compound  space group  method  Im ε_inter at ħω = 3 eV  Im ε_inter at ħω = 5 eV
Hf2NiGa3  Cm  r2SCAN meta-GGA  16  13